Computed values

[r2SCAN+rVV10 on rescaled r2SCAN geometries] Ni2Al3 (P-3m1), interstitial F, most stable site, F next to 2 Al, host Ni displaced off the lattice sites, F taken from F2 gas (remark: not checked against measurements): dissolution energy neglecting zero-point vibrations = -2.68 eV, heat of solution with the ZPE correction calculated in r2SCAN = -2.66 eV
[HSE06 on r2SCAN geometries] amorphous SiO2 with one OH group to six Si, containing one interstitial Y atom, charge +1, Fermi level at mid-gap, mean over cells' lowest sites (remark: not checked against measurements; the glass is a bond-switching model): solution energy referenced to the isolated Y atom = -7.60 eV